Calculated properties

When the gas-phase dissociative ionization e⁻ + TiCl2(NEtMe) → TiCl2 + NEtMe⁺ (rearranged) + 2 e⁻ is calculated with PBE0-D3(BJ)//ωB97X-D3(BJ) (remark: not checked against measurements), the thermochemical threshold at 0 K is 8.63 eV.
We ran RPBE//rev-vdW-DF2 on the reaction Mo((CH3)3CN)2(N(CH3)2)2* → Mo((CH3)3CN)2(N(CH3)2)* + N(CH3)2* on Mo(321) (remark: this method puts whole depositions too far uphill) and found that its reaction energy at infinite separation of the adsorbed species is -2.69 eV.
We ran r2SCAN+rVV10//rev-vdW-DF2 on the reaction 5/2 RuSi(s) + Ru(CO)5(g) → 5/2 SiO2(s) + 7/2 Ru(s) + 5 C(s) (remark: this method missed its lab check, putting depositions too far uphill) and found that its ΔE$_{el}$ for the reaction is -13.09 eV, its free energy change of the reaction at 200 °C, 1 bar of each gas is -11.05 eV, its free energy change of the reaction at 300 °C, 1 bar of each gas is -10.66 eV and its free energy change of the reaction at 400 °C, 1 bar of each gas is -10.26 eV.
We ran rev-vdW-DF2//r2SCAN+rVV10 on the reaction F(g) → F(surface) on aluminum (111) surface, bare before adsorption, with 14.5 × 10¹⁴ F atoms/cm² adsorbed (0.83 nm^2 surface supercell) (remark: r2SCAN+rVV10 missed its lab check; a rebuilt layer, which a real surface needn't reach) and found that its integral reaction energy at this coverage, averaged from zero coverage is -5.68 eV.